HSE gives the CsV3O12Se2 (10-10) surface (space group P63) (outermost layer O, subsurface a half-occupied layer of O, a half-occupied layer of O and CsVSe, from the bulk band edges) an electron affinity (EA) of 4.7 eV.

HSE predicts that the (110) surface of Ga8SbAs7 (space group F-43m) (ending in Ga4As4 over Ga4SbAs3, from the bulk band edges) has an electron affinity (EA) of 4.2 eV.

HSE predicts that the Sn3Ba2O8 (110) surface (space group C2/m) (outermost layer O, subsurface O and Ba, from the bulk band edges) has an electron affinity (EA) of 2.3 eV.

r²SCAN+U predicts that the HfCrCa2O6 (10-1) surface (space group P21/c) (outermost layer O, subsurface O and O, from the bulk band edges) has an electron affinity (EA) of 4.8 eV.

HSE gives the SnY2Se4 (100) surface (space group C2/m) (outermost layer a half-occupied layer of Sn, subsurface Se, from the bulk band edges) an electron affinity (EA) of 3.5 eV.

HSE gives the (110) surface of kusachiite (CuBi2O4) (outermost layer a half-occupied layer of Bi, subsurface 2 O, from the bulk band edges) an electron affinity (EA) of 1.7 eV.

HSE predicts that the (010) surface of La6CrGe2S14 (space group P1) (ending in S over S and La, from the bulk band edges) has an electron affinity (EA) of 3.5 eV.

r²SCAN gives the gamma-Mg2SiO4 (111) surface (outermost layer a half-occupied layer of Mg, subsurface 4 O, from the bulk band edges) an electron affinity (EA) of -1.4 eV.

r²SCAN+rVV10 gives the DySBr (001) surface (space group Pmmn) (outermost layer Br, subsurface Dy, from the bulk band edges) (remark: 4f levels left out) an electron affinity (EA) of 4.0 eV.

HSE gives the (110) surface of Sr2HfGeO6 (space group P4/mmm) (ending in half a plane of O over Sr2HfGeO2, from the bulk band edges) an electron affinity (EA) of 3.4 eV.

r²SCAN predicts that the Ba5B4O10F2 (001) surface (space group C2/c) (outermost layer 2 O, subsurface B and O, from the bulk band edges) has an electron affinity (EA) of 0.4 eV.

HSE gives the beta-SnCsI3 (110) surface (outermost layer a half-occupied layer of Sn2I2, subsurface I, from the bulk band edges) an electron affinity (EA) of 3.8 eV.

r²SCAN predicts that the Y3PrS6 (30-1) surface (space group P21/m) (outermost layer S, subsurface 2 S, from the bulk band edges) (remark: 4f levels left out) has an electron affinity (EA) of 5.0 eV.

r²SCAN gives the ZnSO4 (100) surface (space group Pnma) (outermost layer O, subsurface S and 3 O, from the bulk band edges) an electron affinity (EA) of 5.1 eV.

r²SCAN gives the Al2BaO4 (101) surface (space group P212121) (outermost layer Ba4O4, subsurface O, from the bulk band edges) an electron affinity (EA) of 0.4 eV.

HSE gives the spinel Sc2ZnSe4 (111) surface (outermost layer a half-occupied layer of Sc, subsurface Zn, from the bulk band edges) an electron affinity (EA) of 3.9 eV.

HSE predicts that the ordered Sr0.25Ca0.75Te (221) surface (space group Cmmm) (outermost layer SrCaTe2, subsurface Ca2Te2, from the bulk band edges) has an electron affinity (EA) of 2.5 eV.

r²SCAN+rVV10 gives the C10H12Br10S8 (001) surface (space group P-1) (outermost layer H, subsurface H and C, from the bulk band edges) an electron affinity (EA) of 3.8 eV.

r²SCAN gives the WIn6O12 (0001) surface (space group R-3) (outermost layer 3 O, subsurface 3 O and 3 In, from the bulk band edges) an electron affinity (EA) of 4.6 eV.

HSE predicts that the tetragonal CdCu2GeSe4 (001) surface (outermost layer a half-occupied layer of Cu, subsurface 2 Se, from the bulk band edges) has an electron affinity (EA) of 4.4 eV.

HSE gives the GaCo4CuS8 (110) surface (space group F-43m) (outermost layer CuCo2GaS4, subsurface 2 S, from the bulk band edges) an electron affinity (EA) of 4.2 eV.

r²SCAN predicts that the PdFeTeO6 (110) surface (space group P42nm) (outermost layer a half-occupied layer of O, subsurface 3 O, from the bulk band edges) has an electron affinity (EA) of 7.0 eV.

HSE gives the AlCd2AgTe4 (001) surface (space group I-42m) (outermost layer a half-occupied layer of Cd, subsurface 2 Te, from the bulk band edges) an electron affinity (EA) of 3.7 eV.

r²SCAN gives the AlNa3P2 (110) surface (space group Ibam) (outermost layer a half-occupied layer of Na, subsurface Na, from the bulk band edges) an electron affinity (EA) of 0.6 eV.

r²SCAN+rVV10 gives the (100) surface of Ba2ZnS3 (space group Pnma) (ending in Ba over S and S, from the bulk band edges) an electron affinity (EA) of 1.7 eV.

r²SCAN predicts that the (11-20) surface of PKU-5 (Al4B6O15) (ending in O over Al, from the bulk band edges) has an electron affinity (EA) of 1.6 eV.

r²SCAN+U+rVV10 predicts that the Cr2XeF10 (001) surface (space group P-1) (outermost layer F, subsurface CrF, F, F, Xe and F, from the bulk band edges) has an electron affinity (EA) of 7.3 eV.

r²SCAN predicts that the (100) surface of Y2HfO5 (space group Cmcm) (ending in Y2HfO5 over Y2HfO5, from the bulk band edges) has an electron affinity (EA) of 0.9 eV.

HSE predicts that the Ir2Ba5O10 (110) surface (space group C2221) (outermost layer a half-occupied layer of Ba4O2, subsurface O, from the bulk band edges) has an electron affinity (EA) of 2.3 eV.

r²SCAN predicts that the ordered Mg0.25Zn0.75O (100) surface (space group Pmn21) (outermost layer Zn2O2, subsurface MgZnO2, from the bulk band edges) has an electron affinity (EA) of 4.6 eV.

HSE gives the CoAgF5 (110) surface (space group C2/c) (outermost layer a half-occupied layer of F, subsurface F and F, from the bulk band edges) an electron affinity (EA) of 7.9 eV.

HSE gives the GaSr3N3 (10-10) surface (space group P63/m) (outermost layer Sr, subsurface N and Sr, from the bulk band edges) an electron affinity (EA) of 2.0 eV.